Computed values

Calculations on Ta3V2 [I4/mmm, #139] with r²SCAN yield a volume per atom of 16.2 Å3/atom.
Calculations on B2S2Te9 [C2] with r2SCAN+D3(BJ) yield a volume per atom of 29.2 Å3/atom.
Calculations on PbB2HfS6 [R-3, #148] with PBEsol yield a ΔEf of -0.70 eV/atom.
Calculations on In3Al2As3Sb2 [R3m, #160] (+3% biaxial strain parallel to (10-10), zero out-of-plane strain) with r²SCAN yield a mean distance to the closest neighbouring atom of 2.647 Å, a min. As–1NN distance of 2.508 Å and a maximum first-shell bond length around arsenic of 2.724 Å.
Calculations on AuAl [P6/mmm, #191] with r2SCAN-L yield a volume per atom of 19.6 Å3/atom.
Calculations on NbVF6 [I4/mmm, #139] (+4.5% biaxial strain parallel to (001)) with PBEsol yield a strain component in the direction normal to (001) of -0.545 %.
With HSE06+BSE, we obtain for CaZnOS [P63mc, #186] an index of refraction at 589 nm (excitons included) of 2.347.
Calculations on TiNbV4 [F-43m, #216] with HSE06 yield a volume per atom of 14.6 Å3/atom.
Calculations on LaYSn2 [Amm2, #38] with r²SCAN yield a total EPC strength λ of 0.439 and an average distance an electron travels between collisions at 300 K of 5.004 nm.
Calculations on GaAl2As2Sb [I-4m2, #119] with M06 yield a calculated band gap Eg of 2.13 eV.
With SevenNet-l3i5 (machine-learned potential), we obtain for pyrochlore Y2Hf2O7 a volume per atom of 13.2 Å3/atom.
Calculations on CsPb2F5 [I4/mmm, #139] (uniaxial [100] strain of -0.8%) with optB86b-vdW yield a calculated minimum direct band gap of 3.716 eV.
With evGW@r2SCAN, we obtain for GeSi3 [Cmcm, #63] (-0.75% biaxial strain parallel to (001)) a calculated minimum direct band gap of 1.141 eV.
Calculations on MnIr2 [Cmmm, #65] with MACE-MPA-0 (machine-learned potential) yield a ΔEf of -0.18 eV/atom.
Calculations on In2As2STe5 [R3m, #160] with rVV10 yield a ΔEf of -0.16 eV/atom.
With HSE06, we obtain for CrGe2 [P6222, #180] (remark: without LO-TO splitting) an ω_max(Γ) of 314 cm⁻¹.
With r²SCAN, we obtain for Al2BiSbTe4 [P2/m, #10] a D(E) averaged from about 0.2 eV below to about 0.2 eV above EF of 0.441 states/eV per atom.
With r2SCAN+SOC, we obtain for ZrRhPdAu [Pmmm, #47] (uniaxial [010] strain of -0.8%) a D(E) averaged from about 0.2 eV below to about 0.2 eV above EF of 0.180 states/eV per atom, a Fermi-surface average of vF of 3.738 10⁵ m/s, a strain energy of 0.556 meV per atom and an applied uniaxial stress (σ > 0 for tension) of -1.440 GPa.
With HSE06, we obtain for bcc Au a D(E) averaged from about 0.4 eV below to about 0.4 eV above EF of 0.236 states/eV per atom.
Calculations on monoclinic Ga2O3 (+1.5% biaxial strain parallel to (010)) with PBEsol yield a strain energy of 5.047 meV per atom and a half-trace of the in-plane stress tensor (compression negative) of 5.024 GPa.
With PBEsol+SOC, we obtain for LuCo3B2 [P6/mmm] a D(E) averaged from about 0.2 eV below to about 0.2 eV above EF of 0.551 states/eV per atom.
With PBEsol, we obtain for In3Ga2AsBi4 [R3m] an elastic stiffness constant C44 of 15.08 GPa, a Voigt-Reuss-Hill Poisson ratio ν_VRH of 0.326, a longitudinal sound velocity vl (polycrystalline) of 2.990 km/s, a transverse wave speed cT in a polycrystalline solid of 1.520 km/s and an elastic-constant Debye temperature TD of 157.4 K.
Calculations on Pb3Zr2HfO9 [P3m1] with M06-SX yield a calculated minimum direct band gap of 4.466 eV.
Calculations on VMo4 [R-3m, #166] with PET-OMat-S (machine-learned potential) yield a volume per atom of 15.3 Å3/atom.